Simulation summary

Compound	System	Theory	Remark	Reaction energy ΔE for V_O (charge 0) + ½N2 → filled site (charge -1) with EF at the conduction band minimum (negative if favourable) [eV]	Reaction energy ΔE for V_O (charge +2) + ½N2 → filled site (charge -1) with EF at the conduction band minimum (negative if favourable) [eV]
N on O's site in amorphous InGaZnO4 (cooled at 3 K/ps)	at an O site originally bonded to Ga at 1.85 Å, Zn at 1.97 Å, Zn at 2.14 Å, In at 2.21 Å	DD-PBE0	a learned potential made the glass; not checked against measurements, and a related check on crystals missed; one site in one model	-0.57	-1.48